Computed values

Σ67 (337)[1-10] symmetric tilt grain boundary in rock-salt HfN
functional: PBEsol + Landauer transport
remark: the same calculation in r2SCAN missed its lab check on pure metals' clean boundaries
specific resistance (resistance × area): 2.10 fΩ m²
average probability of electron reflection: 70.7 %
G/A (Landauer): 0.3369 ×10¹⁵ S/m²

Ti2CN (I41/amd), La on Ti's site, an ordered alloy
functional: r²SCAN
remark: not checked against measurements
dissolution energy of La with elemental bulk La and Ti as reference states: 6.25 eV

hydroxylated anatase TiO2(001), with 4.7 terminal OH per nm², C atom (in C6H18N3Zr; bonded to 3 H and N; one of 6 alike) of the adsorbed product of the step O-H* + Zr(NMe2)4 → O-Zr(NMe2)3* + HNMe2, coverage 0.78 per nm²
functional: r2SCAN on r2SCAN+rVV10 geometries
remark: the real surface's full reconstruction is left out; the product may have lower forms
ground-state QTAIM charge of C: 0.28 e
Bader atomic charge q(C) in the core-hole final state, hole charge counted: -0.78 e
number of electrons gained by the adsorbate on core-hole formation from Bader analysis, which overestimates the charge transfer: 0.20
spread of the C 1s initial-state shifts across like atoms (highest minus lowest): 0.35 eV

reaction Ir(CH2CHCH2)(CH2CCH2)* → Ir(CH2CHCH2)* + CH2CCH2* on Si-terminated IrSi(011) (axes b < a < c) precovered with 15.3 Si per nm², 1.57 nm² cell
functional: optB88-vdW//rev-vdW-DF2
remark: this method puts whole depositions too far uphill; the surface itself rearranges; an adsorbed state may be short-lived; the layer is metastable
ΔrE for separately adsorbed species: -1.49 eV

short-circuited TiN(111)/Al₀.₆₇Sc₀.₃₃N(0001)/TiN(111) capacitor with a wurtzite film and Ti-terminated electrodes, 8 cation planes thick, ordered alloy with zigzag chains of the rarer cation, rock-salt TiN strained to fit the film, abrupt single-domain model, with Sc in place of all the outermost cations at its top interface
functional: RPBE on r2SCAN+rVV10 geometries
remark: not checked against measurements; the electrode is strained by up to 5.6%; carriers spilled into the film in r2SCAN+rVV10, so barriers and fields reflect a pinned band edge, not the interface; such voltages were far off in lab checks, mostly with the wrong sign
built-in potential Vbi (n-type Schottky barrier at the top electrode minus that at the bottom, at D = 0): -0.64 V

H₃PO₄-induced Si–O bond scission in Si(CH₃)(OH)₂–OSiH₃ (low-k OSG cluster model) in water, no further explicit waters, etchant at 1 mol/L, direct path with no adduct
functional: DLPNO-CCSD(T)/CBS//B3LYP-D4 plus ωB97M-V/SMD solvation
remark: this method missed its lab check
Gibbs free energy of activation ΔG‡ at 25 °C for the greatest climb from the reactants or any previously reached minimum: 104.1 kJ/mol
common logarithm of the transition-state theory (TST) rate per bond per second in 1 molar etchant at 25 °C: -5.4

Zn-on-Hf substitutional defect near the amorphous HfO₂/amorphous InGa₃Zn₂O₈ heterointerface, 2.5 Å into the amorphous HfO2 from interface 2, at a site bonded to 6 O
functional: HISS
remark: one site in one model; includes a wider rearrangement of the stack; involves a charge at which the stack's own anions bond to each other; the same calculation in HSE06 missed its lab check
ε(+3/+2) − E_VBM, a-InGa₃Zn₂O₈: 1.36 eV

clean NiSi(010) (Pnma setting, b the shortest axis), surface Ni atom (bonded to 4 Si, and to C of the adsorbate; 0.2 Å above the adsorbate-free surface's top heavy atom) beside intact adsorbed Cr(CO)6, coverage 0.89 per nm²
functional: r2SCAN+rVV10
remark: the thin slab distorts; the surface is metastable, as it has a lower form; at best metastable, as a reacted form is lower
distance from Ni to its nearest bonded Si neighbour: 2.31 Å
longest Ni-Si bond distance: 2.33 Å
Ni–C bond length to the adsorbate: 2.04 Å

initially bare W(110), after adding 14.2 O per nm², one impact of a neutral 15 eV Ar atom, incident along the normal, on a line that passes 1.43 Å from O 1.2 Å above the top and 1.75 Å from O 1.2 Å above the top, slab at 0 K, depths below the host's highest atom, negative above it
functional: r2SCAN molecular dynamics
remark: one trajectory, not a mean
lattice kinetic energy of the slab at time 64.6 fs: 2.72 eV
lattice kinetic energy of the slab at time 77.4 fs: 2.62 eV
lattice kinetic energy of the slab at time 89.4 fs: 2.97 eV
lattice kinetic energy of the slab at time 101.3 fs: 4.23 eV
lattice kinetic energy of the slab at time 113.1 fs: 3.21 eV
lattice kinetic energy of the slab at time 154.2 fs: 4.51 eV

(1̄11) facet of monoclinic HfO₂ hydroxylated to 2.3 terminal and 2.3 bridging OH sites per nm², band of the bend of OH bonded to three Hf (the higher in wavenumber of 2 such; one mode per cell) at the reacting site after the step O-H* + O-MoO2Cl* → (O)2MoO2* + HCl (earlier: MoO2Cl2 binds at O-H and loses Cl as HCl), 1.3 nm² cell
functional: r2SCAN+rVV10
remark: such values missed their lab check in r2SCAN+rVV10; other bonds also changed, which the equation doesn't show; the product may have lower forms
harmonic frequency ω: 860 cm-1
harmonic vibrational frequency upon H-to-D isotopic substitution: 650 cm-1

bare Pt(111) surface, ordered monolayer of the thiol C11H24OS (R-SH → RS* + ½ H2, R = 11-hydroxyundecyl)
functional: BEEF-vdW on rev-vdW-DF2 geometries
remark: this kind of calculation missed its lab check
molecular areal density of lowest energy per molecule (candidates 3.75, 4.28 and 5): 3.75 molecules/nm²

α-cristobalite SiO2(101) with 4.9 single silanols per nm², band of the O-H stretch of OH bonded to Hf (the higher in wavenumber of 2 such; one mode per cell) at the reacting site before the step O-HfCl(OH)2* + H2O → O-Hf(OH)3* + HCl (earlier: HfCl4 binds at O-H and loses Cl as HCl, then H2O replaces the grafted group's Cl with OH, releasing HCl (twice)), 1.6 nm² cell
functional: r2SCAN+rVV10
remark: such values missed their lab check in r2SCAN+rVV10
harmonic frequency ω: 3856 cm-1
Morse-estimated fundamental ν01: 3670 cm-1
harmonic vibrational frequency upon H-to-D isotopic substitution: 2809 cm-1

Si, Te-Bi pair (Te_Si–Bi_Si), net spin 1 μB at charge +2 and 0 μB at charge +1
functional: DD-r2SCAN
remark: one charge is never the lowest (negative U); it has rearranged away from the named sites; the pair isn't bound at some charges; other motions may carry the capture; such barriers missed their lab check, and real ones can be far lower
activation barrier for capture of an electron at charge +2, Marcus model: 0.25 eV

o-phase Hf₀.₅Zr₀.₅O₂ MIM stack (TiN(111) electrodes, O excess of 5.6 atoms nm⁻²), Ti atom (bonded to 3 N at 2.01 to 2.09 Å, 2 O at 2.11 to 2.36 Å and 1 F at 2.56 Å; bonded to the added F; in the electrode's outer plane that the polarization points towards) at interstitial F (2.4 Å into the orthorhombic Hf0.5Zr0.5O2 from the electrode's outer plane that the polarization points towards) in a stack
functional: LAK ΔSCF on r2SCAN geometries
remark: atoms' shifts narrowly missed their lab check; one small model of the interface; the oxide has a head-to-head domain wall
Ti 2p chemical shift relative to the same atom in the absence of the defect: -0.06 eV

In-Ga-Zn oxide (amorphous, 1:1:2 metal atomic ratio), O atom (bonded to 1 Ga and 2 Zn at 1.81 to 1.94 Å), defect-free, quenched sample 7
functional: HSE06 on r2SCAN geometries
remark: such values missed their lab check; a learned potential made the glass
¹⁷O QCC (C_Q): 5.01 MHz

sodium-doped HfO₂, monoclinic P21/c polymorph, 6.25% cation-site substitution, 4.69% of O sites vacant as compensation, stress-free, one quasi-random Hf30Na2O61 cell
functional: r2SCAN+rVV10
Na effective coordination number: 5.2
average length of bonds to Na: 2.257 Å
Hf effective coordination number: 6.5
average length of bonds to Hf: 2.115 Å
O effective coordination number: 3.4
average length of bonds to O: 2.121 Å

aqueous cleavage of the Si-O bond of Si-OH at a corner of the cube Si8O12, whose other corners bear H (a cluster model of SiO2) by OH⁻, 3 further explicit waters, etchant at 1 mol/L, associative path
functional: r2SCAN-D4/SMD//B3LYP-D4
remark: this method missed its lab check
G_rel of the reactant complex (RC) at 25 °C, with the infinitely separated reactants set to zero: -21.0 kJ/mol
ΔG_TS1 referenced to the separate reactants (Si–O bond making and H transfer, T = 25 °C): 43.6 kJ/mol
ΔG of the adduct intermediate with respect to the separate reactants at 25 °C: 8.1 kJ/mol
free-energy change from the separated reactants to the second transition state (Si–O bond scission accompanied by hydrogen transfer) at 25 °C: 43.3 kJ/mol
ΔG of the product complex vs. separated reactants (25 °C): -20.9 kJ/mol

reaction Ni(acac)2* → Ni(CH3C(O)CC(CH3)O)(acac)* + H* on Al/Ni-terminated NiAl(110) precovered with 4.9 C2H5 per nm², 1.64 nm² cell, acac: acetylacetonate
functional: RPBE//rev-vdW-DF2
TS energy vs. gas-phase reactant: 4.77 eV

bare Ta(110), surface Ta atom (bonded to H and 10 Ta, and to O of the adsorbate; 0.1 Å above the adsorbate-free surface's top heavy atom) beside reacted iPrOH (split into C3H7O (on Ta) and H (on Ta)), coverage 0.81 per nm²
functional: PBEsol ΔSCF on r2SCAN+rVV10 geometries
remark: other products may be lower
Ta 4f7/2 BE (vs. EF, one-point calibration to experiment): 22.21 eV
binding energy offset of the tantalum 4f7/2 photoemission peak from the substrate's own peak: 0.65 eV

Ni2Al3 (P-3m1), V on Al's site, the lowest of the inequivalent sites
functional: RPBE on r2SCAN geometries
V magnetic moment: 0.65 μB

aqueous [WCl5(H2O)]⁻, octahedral, triplet
functional: B3LYP-D4/C-PCM with no outer waters
remark: a species may have a lower form
shortest W–Cl bond length: 2.391 Å
greatest distance from W to a bonded Cl atom: 2.401 Å
d(W–OH2): 2.222 Å

otherwise adsorbate-free Si(001)-(2×1) capped by one monolayer of Ge, reaction GeH3* → GeH2* + H* (decomposition of an adsorbed fragment; the group's H moves to a surface Ge atom that is three or more bonds from its site, and its Ge atom bonds to a surface Ge atom that is two bonds from its site) at the two atoms of one dimer (Ge-GeH3 and Ge-H), 2.36 nm² cell
functional: transition-state theory on HSE06-D3(BJ)//r2SCAN+rVV10
remark: r2SCAN+rVV10 missed its lab check on barriers; a state with two lone dangling bonds may have a lower, spin-polarized form
log10 of k in 1/s for the activated step at a temperature of 400 °C: 5.3
log10 of k in 1/s for the activated step at a temperature of 600 °C: 6.9
log10 of k in 1/s for the activated step at a temperature of 800 °C: 7.8
log10 of k in 1/s for the activated step at a temperature of 1000 °C: 8.5

gallium nitride GaN, Be-B pair (Beᵢ–B_Ga), charge +2, Cs symmetry, local vibrational mode: the 6th highest of 13, mostly of atoms other than the defect's B and Be, in a phonon gap
functional: r²SCAN
remark: its lab check passed, but had no case like this
harmonic vibrational frequency shift on substituting ¹⁰B for the defect's ¹¹B: 0.6 cm-1

silver solute at the Σ7 CSL symmetric tilt boundary (321)[1̄11] in fcc iridium, one solute atom per 0.83 nm²
functional: r²SCAN
remark: only its sign was checked against measurements
change in ideal work of separation per segregant atom, Rice-Wang thermodynamic model, segregant remaining at its as-fractured site (negative if embrittling): -1.19 eV
areal change in separation energy caused by the solute, with no solute rearrangement to other sites on the fracture surface: -0.23 J/m^2